DFT results

[r2SCAN meta-GGA] alpha-Ga2O3 in R-3c, P atom occupying an O lattice site (P_O), +5 charge state, P relaxes to an interstitial-like position next to the vacated site: length of each of the 2 shortest P–O contacts, counting neighbors of P and of its unrelaxed position = 1.54 Å, k_stretch(P–O) for the 2 nearest O neighbouring P or its starting site = 34.8 eV/Å², length of each of the 2 shortest P–Ga contacts, counting neighbors of P and of its unrelaxed position = 2.91 Å, k_stretch(P–Ga) for the 2 nearest Ga neighbouring P or its starting site = 2.6 eV/Å², distance r(P–Ga) to the 3rd–4th nearest Ga (counting atoms neighbouring P or its initial position) = 3.07 Å, radial force constant for the 3rd to 4th shortest P–Ga contacts (counting Ga atoms neighbouring P or its unrelaxed site) = 1.4 eV/Å²